DFT results

We ran LAK with a full core hole on r2SCAN geometries on an O atom (neighbours Zn at 1.95 Å (which has 4 O), In at 2.08 Å (5 O), In at 2.13 Å (5 O)) in low-density amorphous InGaZnO4 (5.24 g/cm³) (melt-quench model no. 8, without defects, 1 eV smearing, energy calibration from the experimental ZnO peak position) (remark: not checked against measurements; a learned potential made the glass) and found that its O K-edge σ_abs at peak 1 of 3 is 1.11 Mb, its σ_peak (O K-edge, 2nd of 3 peaks) is 0.70 Mb and its O K-edge XANES peak cross-section (peak 3 of 3) is 0.40 Mb.
We ran PBE0-D3(BJ)/SMD//B3LYP-D4 with no outer waters on the reaction [VO2(C2H4O2)(H2O)3]⁺ + C2H4O2 ⇌ [VO2(C2H4O2)2(H2O)2]⁺ + H2O in aqueous solution (ligand, in any protonation state: acetate) (remark: not checked against measurements, and ωB97M-V/SMD's mean absolute error on binding constants is 9.3 log units) and found that its log K value for the reaction at 25 °C is -1.9.
When a single Ir interstitial in H-free a-SiOC containing 9% C (in charge state 0, mean value across supercells) is calculated with HSE06 on r2SCAN geometries (remark: not checked against measurements; the glass is a bond-switching model), the E_m (10 Å, from lowest-energy site) is 2.49 eV.
We ran r2SCAN on B on Si's site with added H near the interface of HfO2 on Si(001) (3.1 Å into the Si from interface 1, the upper (001) face of Si against HfO2) (remark: one site in one model; not checked against measurements) and found that its binding energy E_b referenced to an isolated H atom, positive for a bound state, with the defect charge unchanged at -1 is 1.30 eV.
We ran r2SCAN+rVV10//rev-vdW-DF2 on the reaction Ni(iPr-amd)2* → Ni(CH3CH(CH3)NC(CH3)NC(CH3)CH3)(iPr-amd)* + H* on Al/Ni-terminated NiAl(110) precovered with 21.9 Ni per nm² (1.64 nm² cell, iPr-amd: N,N'-diisopropylacetamidinate) (remark: the same calculation in rev-vdW-DF2 missed its lab check on clean surfaces' barriers; may include the slab's own magnetism; the program warned about an electronic state; the clean surface was searched harder than the layer; it binds differently on the clean surface) and found that its transition-state destabilisation relative to the clean surface, both energies referenced to the gas (positive = less stable) is -2.68 eV.
We ran HSE06 on r2SCAN geometries on an O atom (bonded to 4 In; 3.97 Å from the defect) at an O vacancy holding two H (charge 0; as two H on metals; the missing O was bonded to 3 In; nearest metals In at 2.0 Å, In at 2.1 Å, In at 2.2 Å, In at 3.3 Å and Zn at 3.3 Å) in indium zinc oxide (amorphous, 5 In per 1 Zn) (remark: such values missed their lab check; a learned potential made the glass) and found that its ¹⁷O NMR quadrupolar coupling parameter C_Q is -1.87 MHz.
When the band of the symmetric C-H stretch of CH3 bonded to Si (3 modes per cell) at the reacting site after the step S-H* + SiMe3(NMe2) → S-SiMe3* + HNMe2 on Ge(100)-(2×1), with one SH and one H on each dimer, and every SH on the same side of the row (1.3 nm² cell) is calculated with r2SCAN+rVV10 (remark: not checked against measurements; the product may have lower forms), the out-of-plane IR intensity per cell is 4.5 km/mol.
We ran harmonic transition-state theory on optB88-vdW//rev-vdW-DF2 on the elementary step CH3CH2OH* → CH3CH2O* + H* on CH3-covered Ru(0001) with 5.9 preadsorbed CH3 per nm² (in-plane cell area 1.02 nm²) (remark: the same calculation in rev-vdW-DF2 missed its lab check on clean surfaces' barriers) and found that its log10 of the forward rate constant in s⁻¹ at 200 °C is 7.9, its log10 of the forward rate constant in s⁻¹ at 300 °C is 8.7, its log10 of the forward rate constant in s⁻¹ at 400 °C is 9.3 and its log10 of the site-normalized backward rate constant in s⁻¹ at unit coverages, 300 °C is 1.8.
We ran HSE06 on N-on-O substitution close to the Al2O3/Al0.25Ga0.75N(0001) heterointerface (interface 2 between Al0.25Ga0.75N (N face, (000-1)) and amorphous Al2O3, 4.5 Å into the Al2O3, 3 Al nearest neighbours) (remark: one site in one model) and found that its total spin magnetic moment (q = 0) is 1 μB, its nearest-neighbour distance of the N atom (N–Al), q = 0 is 1.866 Å, its IAO partial charge on N (charge state 0) is -0.74 e and its largest Hirshfeld-projected spin on any one atom, an N atom, charge state 0 is 0.76 μB.
We ran PBEsol on wurtzite AlN with Y on 33.3% of the cation sites ((0001) film at 0% biaxial strain, one quasi-random Al32Y16N48 cell, uniform polarization reversal through the layered hexagonal structure) (remark: not checked against measurements) and found that its energy barrier for polarization reversal is 295.8 meV per formula unit and its E_reversed − E_initial (dopants fixed in place) is 1.2 meV per formula unit.
We ran harmonic transition-state theory on rev-vdW-DF2 on the reaction Hf(NH2)CpCl* → Hf(NH2)Cl* + (Cp)* on Hf/N-terminated HfN(100) (remark: this method missed its lab check on barriers; a much lower path may exist) and found that its log10 of the forward rate constant in s⁻¹ at 200 °C is -1.2, its log10 of the forward rate constant in s⁻¹ at 300 °C is 1.3, its log10 of the forward rate constant in s⁻¹ at 400 °C is 3.0 and its log10 of the site-normalized backward rate constant in s⁻¹ at unit coverages, 300 °C is 3.8.
When osmium diffusion via vacancies in RhSi [Pnma] (Rh-substitutional, in a pair with V_Rh, axes chosen so that c > a > b, rich limits at Δμ_i = 0 or zero vacancy formation energy, whichever is reached first, without other compounds) is calculated with optB86b-vdW on r2SCAN geometries (remark: the same calculation in r2SCAN missed its lab check; diffusion in real samples may be far faster), the Q with thermal equilibrium vacancies (Rh-rich limit) is 5.67 eV and the Q with thermal equilibrium vacancies (Si-rich limit) is 4.10 eV.
When Si_Hf–W_Hf in ordered Hf0.5Zr0.5O2 [Pc] (polar orthorhombic phase, Hf and Zr in alternate (001) planes, charge 0, spin 1, about C1 symmetry, nucleus: O with 1 W at 1.97 Å and 2 Zr at 2.01 to 2.11 Å, 1.97 Å from the atom with the most spin) is calculated with HSE06, the ¹⁷O hyperfine coupling (A_xx + A_yy + A_zz)/3 is 2.07 MHz, the axial component of the ¹⁷O hyperfine tensor, (A∥ − A_iso)/2 is -2.89 MHz, the electric quadrupole interaction constant eQV_zz/h of O-17 is -2.48 MHz, the η is 0.75, the atomic spin population (Voronoi partitioning) is 0.071 electrons and the atomic s spin population ρ_s (PAW sphere) is -0.001 electrons.
When adsorbed atomic Cl on the (100) surface of TiN [Fm-3m] (unreconstructed, with the step along [010], on the vicinal (501) surface with terraces 10.5 Å wide, one Cl per 8.4 Å of step, with Cl in the terrace's middle, bonded to 1 Ti of the terrace) is calculated with RPBE on rescaled PBEsol geometries (remark: not checked against measurements), the ΔE vs. lowest-energy terrace site is 0.05 eV.
We ran HSE06 + transition-state theory with a kT/h prefactor on a vacant oxygen site near the boundary between amorphous SiO2 and the (-201) face of β-phase Ga2O3 (6.1 Å into the β-Ga2O3 from interface 1, total charge +1, reaction: H in the O vacancy → the vacancy + H on a nearby anion) (remark: one path at one site in one model; not checked against measurements) and found that its decadic logarithm of the forward rate constant in 1/s, corrected for zero-point energy, at 125 °C is -8.7, its decadic logarithm of the forward rate constant in 1/s, corrected for zero-point energy, at 400 °C is 0.3, its decadic logarithm of the ZPVE-corrected rate constant of the reverse reaction in s⁻¹ at 125 °C is 1.9 and its decadic logarithm of the ZPVE-corrected rate constant of the reverse reaction in s⁻¹ at 400 °C is 6.6.
When the K_Ga defect in ordered Ga0.875Al0.125As [F-43m] (ordered-alloy host, Wyckoff position 24g, coordinated by 4 As atoms (mean bond length 2.46 Å)) is calculated with DD-RSH-CAM (remark: a further charge may be stable), the maximum stable charge state, q_max is 0.00 e and the lower limit of the stable charge states is -2 e.
We ran RPBE on r2SCAN geometries on ruthenium diffusion via vacancies in NiSi2 [Fm-3m] (Ni-site substitutional–vacancy pair, vacancy also on the Ni site) (remark: the same calculation in r2SCAN missed its lab check; an upper bound) and found that its activation energy of diffusion at a fixed vacancy concentration is 3.51 eV.
When orthorhombic antipolar HfO2 (space group No. 61, Pbca) containing scandium on 12.5% of its cation sites and charge-balancing oxygen vacancies on 3.12% of its O sites (ε_xx = ε_yy = -2% referred to the polar phase's (001) plane, this phase's own lowest-energy orientation, one SQS realization, Hf28Sc4O62) is calculated with HSE06 on r2SCAN+rVV10 geometries (remark: not checked against measurements), the theoretical energy gap (counting any defect levels) is 5.36 eV.
We ran optB88-vdW//rev-vdW-DF2 on the reaction SiIN(CH3)2* → SiN(CH3)2* + I* on Si/Ti-terminated Ti5Si3(0001) (remark: not checked against measurements; the program warned about an electronic state) and found that its energy of reaction with all species adsorbed separately is -0.91 eV.
When vanadium (V, which isn't a vacancy) on Zr's site in monoclinic ZrO2 [P21/c] (net spin 1 μB at charge +2 and 0 μB at charge +1) is calculated with r2SCAN (remark: the same atoms are lower as another defect; one charge would lose its carrier to a band; such values missed their lab check), the energy of the effective phonon mode at charge +2, 1D configuration coordinate for the +2/+1 transition is 29 meV, the energy released on relaxing charge state +1 from the equilibrium geometry of charge state +2 to its own is 1.02 eV, the Huang–Rhys factor on the q = +1 potential energy surface, starting from the q = +2 structure is 24, the energy of the effective phonon mode at charge +1, 1D configuration coordinate for the +2/+1 transition is 36 meV and the free-to-bound emission linewidth at 0 K (electron capture in charge state +2) is 0.56 eV.
We ran r2SCAN on C on Al's site next to Ge on Al's site in alpha-Al2O3 [R-3c] (charge 0) (remark: such values missed their lab check) and found that its mean O 1s BE shift vs. defect-free bulk in the initial-state approximation (3 atoms 1.9 Å from the defect centre, lower-valued of 2 groups at this distance) is -0.38 eV, its average initial-state O 1s core-level shift (CLS, binding-energy scale) from pristine bulk for 3 atoms in the shell 1.9 Å from the defect center, higher in value of the shell's 2 environments is 1.21 eV, its ΔE_B(O 1s) relative to the perfect crystal (initial state, mean of 3 atoms 3.6 Å from the defect centre) is 0.26 eV, its ΔE_B(O 1s) relative to the perfect crystal (initial state, mean of 3 atoms 3.9 Å from the defect centre) is -0.10 eV and its ΔE_B(O 1s) relative to the perfect crystal (initial state, mean of 2 atoms 5.7 Å from the defect centre) is -0.33 eV.
When B-O bond breaking in the BSG model anion [BF3-OSiH3]⁻ by water in aqueous solution (3 further explicit waters, in pure water, an alternative to the lowest path found, dissociative path) is calculated with r2SCAN-D4/SMD//B3LYP-D4 (remark: this method missed its lab check; rough, as a constrained structure stands in for a saddle), the Gibbs energy of activation at 25 °C taken as the largest increase from the reactants or any preceding minimum is 153.8 kJ/mol.
When the bond scission of adsorbed BHCl that gives BH* and Cl* on rhodium (100) is calculated with harmonic transition-state theory on RPBE//rev-vdW-DF2, the log10 of the forward rate constant in s⁻¹ at 200 °C is 12.4, the log10 of the forward rate constant in s⁻¹ at 300 °C is 12.5, the log10 of the forward rate constant in s⁻¹ at 400 °C is 12.5 and the log10 of the site-normalized backward rate constant in s⁻¹ at unit coverages, 300 °C is 1.8.
When the band of the antisymmetric N-H stretch of weakly hydrogen-bonded NH2 bonded to Hf and Si (one mode per cell) at the reacting site after the step N-Hf(NH2)(NEtMe)2* + NH3 → N-Hf(NH2)2(NEtMe)* + HNEtMe (earlier: Hf(NEtMe)4 binds at N-H and loses NEtMe as HNEtMe, then NH3 replaces the grafted group's NEtMe with NH2, releasing HNEtMe) on β-Si3N4(0001) with 6.0 NH2/nm² and 6.0 NH/nm² (in-plane cell area of 1.5 nm²) is calculated with PBEsol (remark: such values missed their lab check in r2SCAN+rVV10; the product may have lower forms), the vibrational frequency in the harmonic approximation is 3446 cm⁻¹.